First-principles data

r²SCAN gives the (11-23) rhombohedral Zr2RhAl3 surface (space group R-3m) a surface energy of 1.90 J/m^2.